Within TM, a neutral I vacancy in Rb2ThCl2I4 (space group C2/m) (36-atom cell, from the pure elements) (remark: doubtful: it includes the strain energy of another functional's geometry) is found to have a formation energy of 3.59 eV. Within r2SCAN, a neutral aluminum vacancy in ScAuAl (space group P-62c) (36-site supercell, all Δμ = 0 relative to the elemental phases) (remark: doubtful: it includes the strain energy of another functional's geometry) is found to have a formation energy of 2.02 eV. Within PET-OMat-S (machine-learned potential), a neutral nitrogen vacancy in HfZrN2 (space group Pmmn) (32-site supercell, all Δμ = 0 relative to the elemental phases) is found to have a formation energy of 3.42 eV. Within PBEsol, a neutral strontium-on-calcium antisite (next to 4 Ba, 6 Ca and 2 Sr) in Ba3Sr3Ca8 (space group P-1) (28-site supercell, all Δμ = 0 relative to the elemental phases) is found to have a formation energy of 0.00 eV. A neutral cadmium vacancy in Ca5Cu2Cd (space group I4/mcm) (32-site supercell, all Δμ = 0 relative to the elemental phases) was studied in r2SCAN+D3(BJ)-ATM+SOC (remark: doubtful: it includes the strain energy of another functional's geometry), where its formation energy equals 1.46 eV. A neutral aluminum-on-platinum antisite in PtCuAl6 (space group P4/mmm) (32-site supercell, all Δμ = 0 relative to the elemental phases) was studied in PBEsol, where its formation energy equals 1.95 eV. A neutral Cu vacancy in AgCuIn4 (space group Fmmm) (24-atom cell, from the pure elements) was studied in PBEsol, where its formation energy equals 0.36 eV. Within HSE06, a neutral O vacancy (next to 3 Mn) in ZnMn3O7 (space group R-3) (44-atom cell, from the pure elements) (remark: not the ground state; doubtful: it includes the strain energy of another functional's geometry) is found to have a formation energy of 2.65 eV.